Simulation summary

[derived from AMSET without the carriers' screening of phonons (r2SCAN's bands fitted to HSE06's, with spin-orbit coupling), and from the phonons' Boltzmann equation (r2SCAN)] Ag4GeO4 (P42/n, No. 86): peak p-type ZT at 600 K with the lattice thermal conductivity scaled from 300 K = 0.529
[DFT (r2SCAN)] AgBaO2 (P4/mmm, No. 123), (1 1 2) surface: work function Φ = 4.30 eV
[HSE06, with r2SCAN's spin-orbit correction] YBO3 (Cmcm, No. 63): calculated photodiode E_g = 7.08 eV
[r2SCANh] Ga2Sr2O5 (Pbca, No. 61): enthalpy of formation = -2.61 eV per atom
[r2SCAN+rVV10, for the best-conducting or the mean polarisation] Sc3S2 (R-3m, No. 166) (remark: above a zero of ε1 at 0.68 eV that is too damped to count): lowest plasmon energy (best-conducting or mean polarization) = 12.52 eV
[r2SCAN+rVV10] ScYSe3 (Cmcm, No. 63): magnetization M = 0.00 Bohr magnetons per atom
[DFT (r2SCAN)] BeCdS2 (Pna21, No. 33): lattice thermal conductivity along the a axis at room temperature from the Boltzmann transport equation with r2SCAN = 7.00 W/(m K), b-axis κ_l at room temperature obtained by solving the BTE with the r²SCAN functional = 8.37 W/(m K), lattice thermal conductivity κ_L in the c direction at room temperature from the phonon BTE with the r2SCAN functional = 7.70 W/(m K), phonon mean free path at 50% cumulative lattice thermal conductivity at room temperature (BTE, r2SCAN) = 239.4 nm, mean κ_lat at room temperature with no phonon–isotope scattering (r2SCAN phonon BTE) = 7.90 W/(m K), four-phonon scattering fraction for heat-carrying modes at room temperature from the Boltzmann transport equation with r2SCAN = 8.1 %
[DFT (r2SCAN)] Cu3Pt2Tb (P6/mmm, No. 191), (21-31) surface: work function Φ = 4.27 eV
[HSEsol] defect chalcopyrite Al2CdTe4: calculated direct band gap = 2.54 eV, bandgap calculated with spin–orbit coupling (SOC) = 2.24 eV, ρ_calc = 5.07 g/cm3, energy relative to competing phases = -24 meV atom⁻¹ [measured: density 5.1 g/cm³ (defect chalcopyrite, structure assignment uncertain)]
[DFT-PBEsol] Sm2Pd4Ga3 (Cmce): intrinsic resistivity at 300 K = 90.7 μΩ-cm
[DFT (r2SCAN)] V2NbP (Cmcm, No. 63): magnetization M = 0.00 Bohr magnetons per atom
[r2SCAN+U] Mo3Ni2O8 (P63mc, No. 186) (remark: the magnetic order is undecided): magnetization M = 0.31 Bohr magnetons per atom